LaFeC2 (Cc) by r2SCAN+rVV10 => magnetic moment 0.29 Bohr magnetons per atom
MnVO4 (Cmmm) by rSCAN (remark: doubtful) => magnetic moment 0.67 Bohr magnetons per atom
MnTiCl6 (R-3), under +1.12% shear between [11-20] and [0001] by DFT-HSE06 => magnetic moment 0.62 Bohr magnetons per atom
TiVO4 (Pmc21), (001)-plane biaxial strain: -0.75% by PBEsol+U => magnetic moment 0.17 Bohr magnetons per atom
Pt5Ni (P4/mmm), AFM, alternating (110) planes by DFT-HSE06 (remark: doubtful) => magnetic moment 0.00 Bohr magnetons per atom
CrPt6Au (P4/mmm), ferromagnetic by DFT-r2SCAN => magnetic moment 0.35 Bohr magnetons per atom
ZrCrSb (Pnma), under uniaxial strain of -0.8% in the [010] direction by TM => magnetic moment 0.00 Bohr magnetons per atom
ordered Co2Si0.5Ge0.5 (Pmn21) by DFT (LDA) => magnetic moment 0.17 Bohr magnetons per atom